First-principles data

crystal	space group	case	method	theoretical Kane parameter Ep for the transition across the lowest direct bandgap [eV]
monoclinic Ga2 In1 Se3	No. 8	gap: HSE06, wavelength: 589, thickness: 500	DFT (r2SCAN)	2.39